Calculated properties

Y$_5$GeSe$_4$ in I4/m by DFT-r2SCAN => band centre from the Fermi level (filled shells, Se 4p) -5.09 eV
orthorhombic Cs₂SrInSb₂ in Ibam by r2SCAN+rVV10 => band centre from the Fermi level (filled shells, Sb 5s) -9.17 eV, electrons per atom (filled shells, Sb 5p) 4.3, band centre from the Fermi level (filled shells, Sb 5p) -2.18 eV
Cu$_2$NiPSe$_4$ in P1 by DFT-r2SCAN => band centre from the Fermi level (filled shells, Se 4p) -4.49 eV
Ag$_3$Bi$_2$SnTe$_6$ in C2/m by r2SCAN+rVV10 => band centre from the Fermi level (filled shells, Sn 5s) -6.53 eV, electrons per atom (filled shells, Sn 5p) 2.1, electrons per atom (filled shells, Te 5s) 1.8, band centre from the Fermi level (filled shells, Te 5s) -11.27 eV, electrons per atom (filled shells, Te 5p) 4.5, band centre from the Fermi level (filled shells, Te 5p) -2.85 eV
LaBC in P2$_1$2$_1$2$_1$ by DFT-r2SCAN => band centre from the Fermi level (filled shells, C 2p) -4.25 eV
Y4CAsSe2 in P2/m by DFT-r2SCAN => band centre from the Fermi level (filled shells, As 4p) -3.15 eV, electrons per atom (filled shells, Se 4p) 4.7, band centre from the Fermi level (filled shells, Se 4p) -4.37 eV
Sn$_2$SbTe$_4$ in Cmmm by r2SCAN+rVV10 => band centre from the Fermi level (filled shells, Sb 5p) -3.68 eV, electrons per atom (filled shells, Te 5s) 1.8, band centre from the Fermi level (filled shells, Te 5s) -11.07 eV, electrons per atom (filled shells, Te 5p) 4.3, band centre from the Fermi level (filled shells, Te 5p) -2.51 eV
La4BiAs2Se in P2/m by r2SCAN+rVV10 => band centre from the Fermi level (filled shells, Se 4p) -3.93 eV
Y$_4$InC$_2$S in P$\bar{6}$m2 by DFT-r2SCAN => band centre from the Fermi level (filled shells, C 2p) -1.39 eV, electrons per atom (filled shells, S 3p) 4.8, band centre from the Fermi level (filled shells, S 3p) -3.76 eV
Li$_4$MnNp$_3$Se$_8$ in R$\bar{3}$m by DFT-r2SCAN => band centre from the Fermi level (filled shells, Se 4p) -2.72 eV
Sn$_4$Se$_3$S in P2/c by r2SCAN+rVV10 => band centre from the Fermi level (filled shells, S 3p) -3.93 eV
FrYbCuS$_3$ in Cmcm by r2SCAN+rVV10 => band centre from the Fermi level (filled shells, S 3p) -2.21 eV
La8P3Se5 in R-3m by r2SCAN+rVV10 => band centre from the Fermi level (filled shells, Se 4p) -4.19 eV
La$_4$PdS$_7$ in C2/m by DFT-r2SCAN => band centre from the Fermi level (filled shells, S 3p) -1.99 eV
BiScS$_2$ in P3m1 by r2SCAN+rVV10 => band centre from the Fermi level (filled shells, S 3p) -3.46 eV
Y$_4$SnGeC in Cmcm by DFT-r2SCAN => band centre from the Fermi level (filled shells, Ge 4s) -8.15 eV, electrons per atom (filled shells, Ge 4p) 3.4, band centre from the Fermi level (filled shells, Ge 4p) -1.88 eV, electrons per atom (filled shells, C 2p) 3.3, band centre from the Fermi level (filled shells, C 2p) -2.42 eV